Simulation summary

Ge5Sn7 in Pmm2 by GFN1-xTB (tight binding) → Hill shear modulus 18.96 GPa, modulus of elasticity (Hill average) 51.78 GPa
ZrWSe4 in Pc by PET-MAD-S 1.6 (machine-learned potential) → Hill shear modulus 31.99 GPa, modulus of elasticity (Hill average) 85.84 GPa, Hill-averaged Poisson ratio 0.342, longitudinal sound speed in the polycrystalline material 4.253 km s⁻¹, speed of sound (shear waves, polycrystal) 2.087 km s⁻¹, elastic-constant Debye temperature TD 248.0 K